{"compound": "Sr4AsTe2Br", "space_group": "I4/mmm", "system": "neutral vacancy on the Br sublattice, Br-rich growth conditions", "method": "r2SCAN+rVV10", "defect formation energy [eV]": 4.41}
{"compound": "Lu2Sn2S5", "space_group": "P-3m1", "system": "neutral S vacancy, S-rich", "method": "HSE06+D3", "defect formation energy [eV]": 2.16}
{"compound": "Si39C41", "space_group": "I-4m2", "system": "neutral Si vacancy, Si-rich", "method": "r2SCAN", "defect formation energy [eV]": 6.12}
{"compound": "NASICON-type NaTi2(AsO4)3", "system": "neutral vacancy on the O sublattice, O-rich growth conditions", "method": "r2SCAN", "defect formation energy [eV]": 2.28}
{"compound": "K3LiMgNiAs2S2", "space_group": "P2221", "system": "neutral vacancy on the S sublattice, S-rich growth conditions", "method": "r2SCAN", "defect formation energy [eV]": 4.57}
{"compound": "MnTi2O6", "space_group": "Pnnm", "system": "neutral vacancy on the O sublattice, O-rich growth conditions", "method": "r2SCAN", "defect formation energy [eV]": 2.72}
{"compound": "hexagonal GdInO3", "system": "neutral vacancy on the O sublattice, O-rich growth conditions", "method": "r2SCAN", "defect formation energy [eV]": 4.05}
{"compound": "FeAl5B3As8O32(AsO4)", "space_group": "C2", "system": "neutral vacancy on the O sublattice, O-rich growth conditions", "method": "r2SCAN+U", "defect formation energy [eV]": 2.51}
{"compound": "Nd2Os3B5", "space_group": "C2", "system": "neutral vacancy on the Nd sublattice, Nd-rich growth conditions", "method": "r2SCAN", "defect formation energy [eV]": 3.53}
{"compound": "Hf3Pt2CuInSn2", "space_group": "Imm2", "system": "neutral vacancy on the Cu sublattice, Cu-rich growth conditions", "method": "r2SCAN", "defect formation energy [eV]": 2.27}
{"compound": "LiSr2SbTe", "space_group": "P63/mmc", "system": "neutral vacancy on the Te sublattice, Te-rich growth conditions", "method": "r2SCAN+rVV10", "defect formation energy [eV]": 4.61}
{"compound": "Na2Tl5Ag3Mg2Hg2S14", "space_group": "P21", "system": "neutral vacancy on the Ag sublattice, Ag-rich growth conditions", "method": "r2SCAN", "defect formation energy [eV]": 1.50}
{"compound": "Ti2AlC", "space_group": "R-3m", "system": "neutral vacancy on the Al sublattice, Al-rich growth conditions", "method": "r2SCAN", "defect formation energy [eV]": 0.97}
{"compound": "Ba2Mg2Zn2B3As4N3", "space_group": "P-1", "system": "neutral vacancy on the N sublattice, N-rich growth conditions", "method": "r2SCAN", "defect formation energy [eV]": 7.72}
{"compound": "Li2MgHf2N4", "space_group": "P63/mmc", "system": "neutral vacancy on the N sublattice, N-rich growth conditions", "method": "r2SCAN", "defect formation energy [eV]": 4.17}
{"compound": "ZnBe3Te4", "space_group": "P3m1", "system": "neutral vacancy on the Zn sublattice, Zn-rich growth conditions", "method": "r2SCAN+rVV10", "defect formation energy [eV]": 1.36}
{"compound": "CdZn3As4O14", "space_group": "P21", "system": "neutral vacancy on the O sublattice, O-rich growth conditions", "method": "r2SCAN", "defect formation energy [eV]": 2.16}
{"compound": "BaSr3Mn2Ti2O12", "space_group": "P63/mmc", "system": "neutral vacancy on the O sublattice, O-rich growth conditions", "method": "r2SCAN", "defect formation energy [eV]": 3.00}
{"compound": "RbBa7Sc4Nb4O24", "space_group": "P-43m", "system": "neutral vacancy on the O sublattice, O-rich growth conditions", "method": "PBEsol", "defect formation energy [eV]": 0.38}
{"compound": "Na5CuP2", "space_group": "P63/mmc", "system": "neutral vacancy on the Cu sublattice, Cu-rich growth conditions", "method": "r2SCAN", "defect formation energy [eV]": 0.94}
{"compound": "Ru3Nb5O16", "space_group": "P-421m", "system": "neutral O vacancy, O-rich", "method": "r2SCAN", "defect formation energy [eV]": 4.29}
{"compound": "half-Heusler HfPtSn", "system": "neutral vacancy on the Hf sublattice, Hf-rich growth conditions", "method": "r2SCAN", "defect formation energy [eV]": 4.90}
{"compound": "BaTaO3", "space_group": "Pm-3m", "system": "neutral vacancy on the O sublattice, O-rich growth conditions", "method": "r2SCAN", "defect formation energy [eV]": 6.89}
{"compound": "AlTe", "space_group": "P63/mmc", "system": "neutral vacancy on the Al sublattice, Al-rich growth conditions", "method": "r2SCAN+rVV10", "defect formation energy [eV]": 1.78}
{"compound": "Ca6Au2Si9", "space_group": "Fmm2", "system": "neutral vacancy on the Ca sublattice, Ca-rich growth conditions", "method": "r2SCAN", "defect formation energy [eV]": 2.87}
{"compound": "K7LiPb8O12", "space_group": "P1", "system": "neutral Pb vacancy, Pb-rich", "method": "r2SCAN", "defect formation energy [eV]": 2.78}
{"compound": "Cu7Al", "space_group": "Fm-3m", "system": "neutral Cu vacancy, Cu-rich", "method": "r2SCAN", "defect formation energy [eV]": 1.03}
{"compound": "Ca2YbCd2As2Se2", "space_group": "R-3m", "system": "neutral Se vacancy, Se-rich", "method": "r2SCAN", "defect formation energy [eV]": 5.20}
{"compound": "NaMgAlB26C6N20", "space_group": "P312", "system": "neutral vacancy on the N sublattice, N-rich growth conditions", "method": "r2SCAN", "defect formation energy [eV]": 7.44}
{"compound": "CaMg15Ge16AsN31", "space_group": "P1", "system": "neutral vacancy on the Ge sublattice, Ge-rich growth conditions", "method": "r2SCAN", "defect formation energy [eV]": 0.15}
{"compound": "Li13Zn11N12", "space_group": "P3m1", "system": "neutral vacancy on the N sublattice, N-rich growth conditions", "method": "r2SCAN", "defect formation energy [eV]": 0.33}
{"compound": "LiBa2Ag16", "space_group": "R3m", "system": "neutral vacancy on the Li sublattice, Li-rich growth conditions", "method": "r2SCAN", "defect formation energy [eV]": 0.95}